Simulation summary

Task: estimate the LDA result for ordered Al<sub>0.25</sub>Ga<sub>0.75</sub>P in P-43m, no. 215.
Answer: volume 20.1 Å³/atom

Q: What does GGA-PBEsol give for the (110) surface plane of Rb<sub>2</sub>NiF<sub>6</sub> in Fm-3m, no. 225 (11.9 Å thick film)?
A: The average nearest-neighbor distance is 2.034 angstrom, the film thickness measured between the outermost atomic centers is 11.26 angstrom and the minimum atomic pair distance r<sub>min</sub> is 1.779 angstrom.